Q: What does DFT-r2SCAN give for LaNi4Sn2 (space group I4/mcm)?
A: The states at the Fermi level is 0.56 per eV per atom.

Q: What does r2SCAN+rVV10 give for La6C2N (space group C2/m)?
A: The states at the Fermi level is 0.68 per eV per atom.